Simulation summary

Q: What does SCAN give for a sheet of WS2 (two layers, parallel, S over S)?
A: The conduction band minimum below the vacuum level is 3.95 eV.

Task: estimate the HSE06 result for a sheet of Cd2AsBr (2L, parallel orientation, Cd eclipsing Cd) (remark: doubtful).
Answer: conduction band minimum below the vacuum level 4.63 eV

Task: estimate the LDA result for a sheet of MoSeTe (bilayer, 180° twist, Te on top of Mo) (remark: doubtful).
Answer: conduction band minimum below the vacuum level 4.97 eV

Task: estimate the HSE06 result for a sheet of WSTe (bilayer, 180° twist, S on top of W) (remark: doubtful).
Answer: conduction band minimum below the vacuum level 2.90 eV

Q: What does r2SCAN give for a sheet of PbCl2 (bilayer, parallel stacking, Cl over Pb)?
A: The conduction band minimum below the vacuum level is 4.13 eV.

Task: estimate the PW91 result for a sheet of WSe2.
Answer: conduction band minimum below the vacuum level 3.40 eV

Task: estimate the r2SCAN+rVV10 result for a sheet of MoS2 (2L, parallel orientation, S eclipsing S).
Answer: conduction band minimum below the vacuum level 4.23 eV

Task: estimate the r2SCAN+rVV10 result for a sheet of MoTe2 (two layers, turned 180°, Te over a hollow).
Answer: conduction band minimum below the vacuum level 3.94 eV